Simulation summary

We ran DFT (r2SCAN) on FeNi2Rh in P4/mmm and found that its density is 9.65 g/cm³, its energy above competing phases is -2 meV/atom, its cohesive energy is 4.99 eV/atom and its states at Fermi level is 0.42 per eV per atom. We ran GW (G0W0 from r²SCAN) on PdPtSe2 in P21/c (start: r²SCAN) and found that its calculated band gap is 0.83 eV. We ran hybrid DFT (HSE06) on tetragonal O3PbTe and found that its calculated least direct gap is 4.14 eV and its calculated band gap with spin-orbit coupling is 3.63 eV. When AcAsBa2O8Zr3 in P4mm is calculated with DFT (r2SCAN), the density is 6.47 g/cm³, the energy above competing phases is 86 meV/atom and the cohesive energy is 6.64 eV/atom. When Fe2SiTh in Cmcm is calculated with r²SCAN+rVV10 (remark: the magnetic order is undecided), the largest atomic moment is 2.18 μB, the magnetisation is 0.00 T and the size of the spin polarisation at Fermi level is 0.00 %. When LiCuAl2S4 in Pc is calculated with an optimally tuned hybrid (PBE-based), the tuned share of exact exchange at short range is 26.9 % and the spread of the Wannier function that it's tuned on is 4.31 Å². We ran DFT (r2SCAN) on HfZr2Al12C12 in P-3m1 and found that its shear modulus is 133 GPa and its Young's modulus is 322 GPa. We ran DFT (r2SCAN) on Hf2OsRu in Fm-3m and found that its shear modulus is 119 GPa and its Young's modulus is 303 GPa. When the (111) surface of PtGaSi in F-43m (sites: 2) is calculated with RPA, on RPBE's structures, the adsorption energy of H in the RPA is -0.35 eV, the adsorption energy of CO in the RPA is -0.18 eV and the adsorption energy of H less that of CO in the RPA is -0.17 eV. We ran DFT (r2SCAN) on the (10-14) surface plane of Al2O3 in P63/mmc and found that its ionization energy is 6.90 eV. When Cu2HgIn2S5 in Cm is calculated with DFT (r2SCAN), the density is 5.39 g/cm³, the energy above competing phases is 13 meV/atom and the cohesive energy is 3.33 eV/atom. When the (100) surface plane of cubic Laves phase Al2La in Fd-3m is calculated with DFT (r2SCAN), the work function is 3.15 eV. We ran HSE06, as a correction to r²SCAN+rVV10 on the (0001) surface plane of B2Br4CdDy3FH8O2 in P3 (against: GaAs) (remark: about 0.3 eV less on a face of like energy; 4f levels left out) and found that its ionisation energy by HSE06 is 8.25 eV and its electron affinity by HSE06 is 3.64 eV. When the (101) surface plane of RhTcV6 in I4/mmm is calculated with DFT (r2SCAN), the surface energy is 3.24 J/m². When K8HC13O(OH)7 in P-1 is calculated with hybrid DFT (HSE06), the calculated band gap is 0.27 eV. We ran r²SCANh on Mg2Zn9GaSe12 in Pm and found that its calculated band gap is 0.98 eV.